{"formula": "B_i near the a-Al2O3/a-InGaZn4O7 interface", "case": "1.2 Å deep in the amorphous InGaZn4O7 measured from interface #1, number of O bonds 3 for charge +3 e and 3 for charge +1 e", "xc": "TASK", "remark": "one site in one model; one charge is only metastable; not converged with the cell's size; its depth differs with its charge; the same calculation in HSE06 missed its lab check", "Fermi level above the amorphous InGaZn4O7 VBM at which charge states +3 and +2 have equal formation energy [eV]": 3.84}
{"formula": "substitutional N on an O site near the amorphous HfO2/amorphous InGaZn4O7 interface", "case": "distance to interface 2 = 2.8 Å, in a-HfO2, nearest neighbors 3 × Hf, 1 × Zn", "xc": "hybrid DFT (HSE06)", "remark": "one site in one model; a metastable level; includes a wider rearrangement of the stack; this method missed its lab check", "Fermi level above the amorphous InGaZn4O7 VBM at which charge states +3 and +2 have equal formation energy [eV]": 1.53, "separation between the amorphous InGaZn4O7 conduction-band edge and the +3/+2 trap level, EC − Et [eV]": 0.94, "Fermi level above the amorphous HfO2 VBM at which charge states +3 and +2 have equal formation energy [eV]": 1.47, "separation between the amorphous HfO2 conduction-band edge and the +3/+2 trap level, EC − Et [eV]": 4.08}